r2SCAN meta-GGA gives cubic AlYZn₂ [#225] (remark: doubtful: differences from other cells or methods may come from unequal k-meshes, smearings or other settings) a shear modulus (Hill average) of 22.07 GPa, a Young's modulus (Hill average) of 60.65 GPa, an elastic constant C11 of 113.0 GPa, an elastic constant C12 of 63.77 GPa and an elastic constant C44 of 20.52 GPa.
MACE-MPA-0 (machine-learned potential) gives tetragonal LiGa₃As₂Se₂ [#115] a shear modulus (Hill average) of 23.11 GPa, a Young's modulus (Hill average) of 59.03 GPa, an elastic constant C11 of 92.64 GPa, an elastic constant C12 of 15.35 GPa, an elastic constant C13 of 33.09 GPa and an elastic constant C33 of 53.82 GPa.
SevenNet-l3i5+D3(BJ) (machine-learned potential) gives tetragonal LaSrO₂Br [#107] a shear modulus (Hill average) of 11.86 GPa, a Young's modulus (Hill average) of 32.40 GPa, an elastic constant C11 of 99.29 GPa, an elastic constant C12 of 31.74 GPa, an elastic constant C13 of 16.99 GPa and an elastic constant C33 of 53.81 GPa.
SevenNet-0 (machine-learned potential) gives tetragonal CrFe₂ZnN [#123] a shear modulus (Hill average) of 51.43 GPa, a Young's modulus (Hill average) of 142.7 GPa, an elastic constant C11 of 329.0 GPa, an elastic constant C12 of 198.8 GPa, an elastic constant C13 of 147.0 GPa and an elastic constant C33 of 277.9 GPa.
DFT (PBEsol) gives La2CoCrO6 [R-3] a shear modulus (Hill average) of 85.42 GPa, a Young's modulus (Hill average) of 224.4 GPa, an elastic constant C11 of 306.8 GPa, an elastic constant C12 of 158.7 GPa, an elastic constant C13 of 139.3 GPa and an elastic constant C33 of 316.1 GPa.
PET-OMat-S (machine-learned potential) gives rhombohedral Y₂CoTiO₆ [#148] a shear modulus (Hill average) of 54.64 GPa, a Young's modulus (Hill average) of 142.0 GPa, an elastic constant C11 of 248.5 GPa, an elastic constant C12 of 134.4 GPa, an elastic constant C13 of 56.32 GPa and an elastic constant C33 of 145.6 GPa.
MACE-MPA-0 (machine-learned potential) predicts that tetragonal Zr₅Ni₄Al [#83] has a shear modulus (Hill average) of 26.79 GPa, a Young's modulus (Hill average) of 74.73 GPa, an elastic constant C11 of 135.8 GPa, an elastic constant C12 of 114.0 GPa, an elastic constant C13 of 103.3 GPa and an elastic constant C33 of 153.1 GPa.
PET-OMat-S (machine-learned potential) predicts that tetragonal NbRhPtPd [#99] has a shear modulus (Hill average) of 75.19 GPa, a Young's modulus (Hill average) of 200.1 GPa, an elastic constant C11 of 330.3 GPa, an elastic constant C12 of 105.0 GPa, an elastic constant C13 of 153.7 GPa and an elastic constant C33 of 287.8 GPa.
MACE-MPA-0 (machine-learned potential) gives tetragonal VPt₇Ge₂ [#139] a shear modulus (Hill average) of 63.75 GPa, a Young's modulus (Hill average) of 172.4 GPa, an elastic constant C11 of 281.6 GPa, an elastic constant C12 of 188.7 GPa, an elastic constant C13 of 158.1 GPa and an elastic constant C33 of 212.9 GPa.
MACE-MPA-0 (machine-learned potential) gives cubic TiMnCoGa [#216] a shear modulus (Hill average) of 83.69 GPa, a Young's modulus (Hill average) of 210.8 GPa, an elastic constant C11 of 206.9 GPa, an elastic constant C12 of 115.6 GPa, an elastic constant C44 of 125.4 GPa and a Poisson's ratio (Hill average) of 0.259.
vdW-DF2 gives HfNAt [Pmmn] a shear modulus (Hill average) of 22.38 GPa, a Young's modulus (Hill average) of 55.58 GPa and a Poisson's ratio (Hill average) of 0.242.
MACE-MPA-0 (machine-learned potential) gives CoPd2Pt4 [R3m] a shear modulus (Hill average) of 64.81 GPa, a Young's modulus (Hill average) of 177.0 GPa, an elastic constant C11 of 342.8 GPa, an elastic constant C12 of 177.7 GPa, an elastic constant C13 of 153.1 GPa and an elastic constant C33 of 323.3 GPa.